At the hybrid DFT (HSE06) level, substitutional Hf on the Nb site in β-niobium hemicarbide (space group P-31m, no. 162) (1 in 18) shows an average DOS within approximately ±0.4 eV of the Fermi level of 0.374 states/eV per atom. At the HSE12 level, the (11-20) surface of HfTiN2 (space group P63/mmc) (6.1 Å film) (remark: doubtful: it includes the strain energy of another functional's geometry) shows a surface energy of 2.71 J m⁻². At the PET-OMAD-S (machine-learned potential) level, orthorhombic In2LaS4 (space group Cmmm, no. 65) shows an E_form of -0.93 eV atom⁻¹. At the DFT (r2SCAN) level, monoclinic AcBiCs2Te4 (space group P2/m, no. 10) shows a Debye temperature (elastic) of 145.9 K.